Calculations on a two-dimensional crystal of CdF2 (+1.6% uniaxial strain along a shortest lattice vector) with DFT-PBEsol yield an electron band mass of 0.56 m₀.
Calculations on Li5SbO5 [C2/m, No. 12] with PBE+D3 yield an electron band mass of 0.55 m₀.
With DFT-PBEsol, we obtain for Ge2SeTe [Cm, No. 8] (+1.5% uniaxial strain along [010], other dimensions held) (remark: doubtful: the gap is so narrow that the bands may be inverted) an electron band mass of 0.13 m₀.
Calculations on Cd4ZnHgTe6 [Pm] with DFT-r2SCAN yield an electron band mass of 0.07 m₀.
Calculations on LaYAl2O6 [I-42m] with DFT-PBE yield an electron band mass of 0.65 m₀.
Calculations on LaBi2O4Cl [P4/mmm, No. 123] (+2.25% shear strain between [110] and [001]) with PBEsol+D3(BJ) yield an electron band mass of 0.25 m₀.
With DFT-PBE, we obtain for diamond (C) an electron band mass of 0.40 m₀. In experiments on C (Fd-3m), the electron mass is 0.386 m_e (diamond, single crystal, conductivity, time-resolved cyclotron resonance).
With GLLB-SC, we obtain for SnGeSSe [Pm, No. 6] (+3% biaxial strain in the (001) plane) (remark: doubtful) an electron band mass of 0.38 m₀.
With DFT-r2SCAN, we obtain for SrCaO2 [R-3m, No. 166] (+2.4% uniaxial strain along [0001]) an electron band mass of 0.54 m₀.
Calculations on MgZnO2 [P3m1, No. 156] (-2.25% uniaxial strain along [11-20]) with DFT-PBE yield an electron band mass of 0.27 m₀.
Calculations on tetragonal perovskite BaTiO3 (+0.5% uniaxial strain along [100]) with DFT-r2SCAN yield an electron band mass of 0.67 m₀. Experimentally, unstrained BaTiO3 (P4mm) has an electron mass of 6.5 m_e.
Calculations on Al2AsSb [P3m1] (+2% uniaxial strain along [1-100]) with DFT (LDA) (remark: doubtful: the gap is so narrow that the bands may be inverted) yield an electron band mass of 0.19 m₀.
With DFT-r2SCAN, we obtain for Ga3AlP3Sb [Pmm2, No. 25] (on the lattice of Ga3AlAs3Sb) an electron band mass of 0.09 m₀.
Calculations on Li2Bi2Se3S [Imm2, No. 44] with DFT-PBE yield an electron band mass of 0.10 m₀.
Calculations on 2H-WSe2 [P6_3/mmc, No. 194] (-0.5% biaxial strain in the (0001) plane) with DFT (LDA) yield an electron band mass of 0.42 m₀.
Calculations on W3MoS4Se4 [Pm, No. 6] (-0.75% uniaxial strain along [010]) with GFN1-xTB (tight binding) yield an electron band mass of 0.84 m₀.
With DFT-PBEsol, we obtain for Ag2GaAlO4 [C2/m, No. 12] (remark: doubtful: the gap is so narrow that the bands may be inverted) an electron band mass of 0.25 m₀.
With PW91, we obtain for CsRbGe2Cl6 [P4/mmm, No. 123] an electron band mass of 0.14 m₀.
Calculations on InSc2AlN4 [P-4m2] (+1.5% biaxial strain in the (001) plane, other dimensions held) with DFT-PBEsol yield an electron band mass of 0.30 m₀.
With DFT (LDA), we obtain for Pb2SSe [P3m1, No. 156] an electron band mass of 0.23 m₀.
With DFT-PBE, we obtain for Li2TaNbO6 [P4mm] (remark: doubtful) an electron band mass of 0.50 m₀.
Calculations on BaAu2O4 [I4_1/a, No. 88] with PW91 yield an electron band mass of 2.37 m₀.
With DFT-PBEsol, we obtain for PbLa2TiO6 [R-3] (remark: doubtful) an electron band mass of 2.54 m₀.
Calculations on KMoIn2F6 [Fm-3m, No. 225] with DFT-PBE yield an electron band mass of 0.52 m₀.
With DFT-PBE, we obtain for K3GaSe3 [P2_1/c, No. 14] (-4.5% biaxial strain in the (010) plane, other dimensions held) an electron band mass of 0.30 m₀.
Calculations on BeTe [F-43m] with DFT-PBE yield an electron band mass of 0.36 m₀.
Calculations on Sb2SSeI2 [Pmn2_1, No. 31] (+1.2% uniaxial strain along [010]) with PBE+D3(BJ) yield an electron band mass of 0.32 m₀.
Calculations on SnGe3O8 [Immm, No. 71] with PBE+D3 yield an electron band mass of 0.20 m₀.
Calculations on InGa2Al3N6 [Cm, No. 8] with PBE+D3 yield an electron band mass of 0.23 m₀.
Calculations on Ga4AlN5 [I-4m2] (+1.5% biaxial strain in the (100) plane, other dimensions held) with DFT-PBEsol yield an electron band mass of 0.17 m₀.
With DFT-PBEsol, we obtain for In2Al3P4As [R3m, No. 160] an electron band mass of 0.35 m₀.
Calculations on GaPO4 [C222_1, No. 20] (+0.8% uniaxial strain along [010]) with DFT-PBEsol yield an electron band mass of 0.54 m₀.